[r2SCAN+rVV10] Zr3Te2 (I4/mmm): incompressibility = 53 GPa
[r²SCAN] Sc10Nb6C15 (Im-3m): calculated bandgap = 0.00 eV